PBEsol gives SrLa (space group Cmmm) (remark: doubtful) a density of states within about 0.4 eV of the Fermi energy of 1.655 states/eV per atom.
revPBE gives V3CrO8 (space group Cmmm) (+1.5% equibiaxial strain in (001), other strain components zero) a density of states within about 0.4 eV of the Fermi energy of 0.414 states/eV per atom, a near-EF spin polarization of 86.20 % and a maximum site-projected spin moment of 2.465 μ_B.
r2SCAN+D3(BJ) predicts that rhombohedral elemental bismuth (space group R-3m) has a density of states within about 0.4 eV of the Fermi energy of 0.145 states/eV per atom.
PBE predicts that Ti2NbVO8 (space group C2/m) has a density of states within about 0.4 eV of the Fermi energy of 0.360 states/eV per atom, a near-EF spin polarization of 75.38 % and a maximum site-projected spin moment of 1.552 μ_B.
optB88-vdW gives NbMo3S8 (space group Pm) a density of states within about 0.4 eV of the Fermi energy of 0.401 states/eV per atom.
AM05 predicts that CoNi4Si10 (space group Immm) (biaxial ε∥ = -3%, (100) plane) has a density of states within about 0.4 eV of the Fermi energy of 0.202 states/eV per atom.
rev-vdW-DF2 predicts that CuSn5O6 (space group P4mm) (biaxial ε∥ = -1.2%, (001) plane) has a density of states within about 0.4 eV of the Fermi energy of 0.135 states/eV per atom, an E(ε) − E(0) of 3.128 meV atom⁻¹ and a mean biaxial stress (tension positive) of -2.337 GPa.
r2SCAN+rVV10 predicts that GaB5N3P3 (space group P3m1) (under an applied pressure of 4.5 GPa) has a density of states within about 0.4 eV of the Fermi energy of 0.094 states/eV per atom.
PBEsol gives CuMnSb (space group I-4m2) (under uniaxial strain of -3% in the [100] direction) a density of states within about 0.4 eV of the Fermi energy of 0.416 states/eV per atom, a maximum site-projected spin moment of 3.815 μ_B, an E(ε) − E(0) of 5.257 meV atom⁻¹ and a uniaxial stress (tension positive) of -2.851 GPa. In the lab, unstrained CuMnSb (cubic, F-43m) shows an ordered moment of 3.9 μB (for Mn, 4.2 K).
PBEsol gives Mo6PbS8 Chevrel phase (+2.4% equibiaxial strain in (0001), other strain components zero) (remark: doubtful) a density of states within about 0.4 eV of the Fermi energy of 0.502 states/eV per atom.
LDA gives Ga3B3N5As (space group P3m1) (-2.4% biaxial strain in the (0001) plane) (remark: doubtful) a density of states within about 0.4 eV of the Fermi energy of 0.116 states/eV per atom.
PBE predicts that Zr2Pd5Zn5 (space group Cm) (biaxial ε∥ = +0.8%, (001) plane) has a density of states within about 0.4 eV of the Fermi energy of 0.523 states/eV per atom, an E(ε) − E(0) of 1.147 meV atom⁻¹ and a mean biaxial stress (tension positive) of 1.247 GPa.
WC gives PtPd (space group Imma) (remark: doubtful) a density of states within about 0.4 eV of the Fermi energy of 1.582 states/eV per atom.
vdW-DF-cx predicts that InCuO (space group P2/c) (under uniaxial strain of +1.5% in the [100] direction) has a density of states within about 0.4 eV of the Fermi energy of 0.239 states/eV per atom.
LDA gives Zr2CN (space group C2/m) (under uniaxial strain of -0.8% in the [010] direction) a density of states within about 0.4 eV of the Fermi energy of 0.286 states/eV per atom, an E(ε) − E(0) of 1.052 meV atom⁻¹ and a uniaxial stress (tension positive) of -3.311 GPa.
GFN1-xTB (tight binding) gives Mo3ReS8 (space group P-6m2) (remark: doubtful: it relaxed to a cell whose proportions differ from the given one's by over 8%) a density of states within about 0.4 eV of the Fermi energy of 0.203 states/eV per atom, a Voigt–Reuss–Hill shear modulus of 18.79 GPa, a VRH Young's modulus of 50.46 GPa, a second-order elastic constant C11 of 134.7 GPa, a second-order elastic constant C12 of 61.20 GPa and a second-order elastic constant C13 of 11.90 GPa.
LDA predicts that Ge4Si5C5 (space group Cm) (under uniaxial strain of -3.6% in the [100] direction) has a density of states within about 0.4 eV of the Fermi energy of 0.096 states/eV per atom.
PBEsol gives NbWMo2Se8 (space group Pmm2) (biaxial ε∥ = +3%, (010) plane) (remark: doubtful) a density of states within about 0.4 eV of the Fermi energy of 0.265 states/eV per atom.
PBEsol gives Fe7CoPdNi5 (space group P4mm) (remark: doubtful) a density of states within about 0.4 eV of the Fermi energy of 0.912 states/eV per atom and a near-EF spin polarization of -32.96 %.
GFN1-xTB (tight binding) gives MoPtS4 (space group P-3m1) (under uniaxial strain of +1% in the [0001] direction) a density of states within about 0.4 eV of the Fermi energy of 0.385 states/eV per atom.
PW91 predicts that MnCd (space group Pm-3m) has a density of states within about 0.4 eV of the Fermi energy of 0.656 states/eV per atom and a maximum site-projected spin moment of 3.668 μ_B.
PBE predicts that Ti3AlC2 (space group P63/mmc) has a density of states within about 0.4 eV of the Fermi energy of 0.323 states/eV per atom.
r2SCAN+D3(BJ) gives ordered TiSnS2.5Se1.5 (space group Pm) ([100] axis strained by -2.4%, remaining dimensions unchanged) (remark: doubtful: the average over energy may be far from the value at the Fermi level itself, and can even change the other way) a density of states within about 0.4 eV of the Fermi energy of 0.194 states/eV per atom.
PBE predicts that Ir3AgCu4Al8 (space group Cm) has a density of states within about 0.4 eV of the Fermi energy of 0.310 states/eV per atom.